Computed values

We ran r2SCAN+U on F₆FeFrMn (space group Imma, orthorhombic) and found that its hole mass (along a) is 1.1 m_e, its hole mass (along c) is 7.1 m_e and its hole mass (along b) is 7.6 m_e.
When Br₉Ge₂HgRb₃ (space group P3̄m1, trigonal) is calculated with r2SCAN+rVV10, the hole mass (in the ab plane) is 0.49 m_e and the hole mass (along c) is 0.24 m_e.
When Ba2PdUS6 (space group C2/m) is calculated with r2SCAN+rVV10, the hole mass (at 15° from the normal to the bc plane) is 0.80 m_e, the hole mass (along b) is 4.9 m_e and the hole mass (at 15° from c) is 7.0 m_e.
We ran r2SCAN+U on CoO₈S₂ (space group P1, triclinic) and found that its hole mass (at 21° from [101]) is 8.0 m_e and its hole mass (at 23° from b) is 32 m_e.